Calculated properties

* cesium orthoborate (P63/m): MACE-MPA-0 (machine-learned potential) volume per atom 30 Å^3/atom
* Cd3Ag3Al2 (P-62m): DFT (r2SCAN) formation energy from the elements 0.1 eV/atom
* Cs2NiO2 (I4/mmm): hybrid DFT (HSE06) maximum atom-resolved spin moment 1.459 Bohr magnetons
* Be2ZnCdTe4 (Pm): r2SCAN+D3(BJ)-ATM conduction-band effective mass 0.39 m_0
* SrMg2As2 (I4/mmm): SCAN harmonic mean of the directional hole effective masses 0.430 m_0, median energy of optical excitations 4.065 eV
* HfRhPdZn (I-4m2), with the lattice vectors of HfRhNiZn: DFT-LDA density of states within about 0.2 eV of the Fermi energy 0.285 states/eV per atom, mean Fermi speed 6.845 10⁵ m/s
* LiNiTe2 (R-3m): r2SCAN+rVV10 density of states within about 0.2 eV of the Fermi energy 0.713 states/eV per atom, mean Fermi speed 4.200 10⁵ m/s
* YNiHgGe2 (I-4m2), +1.5% biaxial strain in the (001) plane: HISS lowest ω_opt(Γ) (< 0 if imaginary) 27.21 1/cm
* Ta2MnFeRu4 (I4/mmm): DFT (r2SCAN) bulk modulus 243 GPa
* Mn4RhAu3 (I4/mmm): DFT (r2SCAN) (remark: not the ground state; doubtful: it relaxed to a cell whose proportions differ from the given one's by over 8%) magnetization M 2.3 μB/atom
* KLiO (I4/mmm): DFT (PBEsol) (remark: doubtful) harmonic mean of the directional hole effective masses 3.675 m_0
* Mg4ZnSe5 (R3m): DFT (r2SCAN) static ε_r 7
* NiAu5Pd2 (C222): DFT (PBEsol) isotropic aggregate V_P 3.848 km s⁻¹, S-wave velocity of the polycrystalline material 1.642 km s⁻¹, θ_D from elastic constants 221.2 K
* Ba4AsSe2I (P2/m): rev-vdW-DF2 formation energy from the elements -1.8 eV/atom
* HgBe3Se3Te (P3m1): hybrid DFT (HSE06) calculated energy band gap 0.0 eV
* MgZnSe2 (P-4m2), external pressure of 4 GPa: hybrid DFT (HSE06) calculated lowest direct bandgap 3.156 eV
* BeMgZn2S4 (P-42m), biaxial ε_∥ = -1%, (100) plane: DFT (r2SCAN) calculated energy band gap 3.5 eV
* Pb6GeSn5 (P3m1): DFT (PBEsol) volume per atom 37 Å^3/atom
* Sc2SnGeO7 (Cm): DFT (r2SCAN) (remark: without LO-TO splitting) highest phonon wavenumber at q = 0 (without LO–TO splitting) 970 1/cm
* Ga5P4Sb (I-4m2): PET-OMat-S (machine-learned potential) second-order elastic constant C44 51.60 GPa, Poisson's ratio (Voigt–Reuss–Hill average) 0.245, empirically estimated Vickers hardness 6.138 GPa, isotropic aggregate V_P 5.244 km s⁻¹, S-wave velocity of the polycrystalline material 3.046 km s⁻¹, θ_D from elastic constants 356.3 K
* Ga4SnO8 (C2/m): DFT-LDA (remark: doubtful) harmonic mean of the directional hole effective masses 2.846 m_0
* SrMg5As4 (P-3m1): DFT (r2SCAN) volume per atom 23 Å^3/atom
* CuAu-ordered copper gallium disulfide (P-4m2): PET-OMAD-S (machine-learned potential) bulk modulus 84 GPa; vs experimental value: CuGaS2 (gallite, I-42d): bulk modulus 96 GPa (isothermal, static compression)
* ScWN3 (P21/m): hybrid DFT (HSE06) calculated lowest direct bandgap 2.069 eV
* Mo2RuNi (Pmm2): MACE-MPA-0 (machine-learned potential) formation energy from the elements 0.0 eV/atom
* YInSe3 (Pnma): r2SCAN+D3(BJ)-ATM volume per atom 25 Å^3/atom
* BaSrCd2F8 (Cm): AK13 conduction-band effective mass 0.88 m_0
* strontium carbonate (R3m), -1% uniaxial deformation along [1-100]: DFT (r2SCAN) static ε_r 8; vs experimental value: unstrained SrCO3 (phase not stated): static permittivity 8.85 (291 K, at 0.2 MHz)
* Sn5GeSi3C (Cm), biaxial ε_∥ = -4.5%, (001) plane: HSE12 calculated energy band gap 0.0 eV
* V2CN (Amm2): DFT (PBEsol) volume per atom 9 Å^3/atom
* In3GaAlSb5 (R3m), +3% shear strain between [0001] and [1-100]: DFT (r2SCAN) (remark: without LO-TO splitting) highest phonon wavenumber at q = 0 (without LO–TO splitting) 313 1/cm
* MgZn2S3 (I-4m2), +1.5% [001]/[110] shear strain: hybrid DFT (HSE06) calculated energy band gap 3.6 eV